Formula; Space group; Theory; Direction-averaged hole mass mh (harmonic mean) [m_0]
Ga2Al2PAs3; Pmm2, no. 25; DFT-PBEsol; 0.195